DFT results

compound  symmetry  theory  remark  K₄ZnP₂–Rb₄ZnP₂ mixing energy (R3̄m endmembers as reference) [meV per atom]
Rb2K2ZnP2  R3m  LDA  doubtful: it includes the strain energy of another functional's geometry  5.959